Computed values

SiMe3(NMe2) adsorbed on Ge(100)-(2×1), with one H on each dimer atom, coverage 0.78 per nm², intact by r2SCAN+rVV10 → shortest nonbonded distance from N of the adsorbed species to H of the substrate surface 2.23 Å
Sn(NMe2)4 adsorbed on Si0.5Ge0.5(100)-(2×1), with one H on each dimer atom, molecular adsorbate, areal density 0.82 nm⁻² by r2SCAN+rVV10 (remark: one random arrangement of the alloy; at best metastable, as a reacted form is lower in r2SCAN+rVV10) → shortest nonbonded distance from N of the adsorbed species to H of the substrate surface 2.45 Å
NF3 adsorbed on Si(111)-(1×1)-H with monolayer H termination of the top Si atoms, molecular adsorbate, areal density 0.87 nm⁻² by r2SCAN+rVV10 (remark: at best metastable, as a reacted form is lower in r2SCAN+rVV10) → shortest nonbonded distance from N of the adsorbed species to H of the substrate surface 2.74 Å, largest F-N bond length change, adsorbed minus free molecule 0.001 Å
SiMe2(NMe2)2 adsorbed on amorphous SiO2 with 4.1 Si-CH3 per nm², molecular adsorbate, areal density 0.69 nm⁻² by r2SCAN+rVV10 (remark: one small patch, and a learned potential made the glass) → shortest nonbonded distance from N of the adsorbed species to H of the substrate surface 2.53 Å, largest Si-N bond length change, adsorbed minus free molecule 0.013 Å